Simulation summary

Ni2CuSn (space group Fm-3m), (110) surface, ending in Ni2CuSn over Ni2CuSn
functional: DFT (r2SCAN)
WF: 4.71 eV